DFT results

Calculations on Cr2TaMoC4 (Pmm2) ([010] axis strained uniaxially by +0.75%) with r2SCAN yield a calculated band gap of 0.00 eV.